Computed values

Ti3Nb3Sn2 (R32, rhombohedral) / r2SCAN / ρλ figure of merit along the worst transport axis 13.8 ×10⁻¹⁶ Ω m² / transport spin polarization Pt 11 %